DD-PBE0 on HSE06 geometries gives a Zr–Hf defect pair (Zr_Y–Hf_Y) in bixbyite Y2O3 (charge +1, spin 1/2, on the Y site with 6 O at a mean 2.28 Å and the Y site with 6 O at a mean 2.28 Å, about C1 symmetry, nucleus: Y with 6 O at 2.24 to 2.36 Å, 3.83 Å from the atom with the most spin) (remark: hardly checked against measurements for such a metal; the isotropic part lacks core polarization) a ⁸⁹Y isotropic hyperfine coupling constant of -5.49 MHz and an axial component b of the ⁸⁹Y hyperfine tensor (where A∥ = a + 2b) of -1.75 MHz.